Simulation summary

Mo(110) (clean surface), surface Mo atom (bonded to 10 Mo, and to Cl and Ta of the adsorbate; 0.1 Å above the adsorbate-free surface's top heavy atom; one of 2 alike) beside the adsorbed product of the step TaCl5 → TaCl4* + Cl*, coverage 0.89 per nm² by RPBE ΔSCF on r2SCAN+rVV10 geometries (remark: its lab check passed, but had no case like this; the product may have lower forms) → Mo 3d5/2 BE (vs. E_F, one-point calibration to experiment) 227.84 eV, ΔE_B(Mo 3d5/2) relative to the substrate line -0.05 eV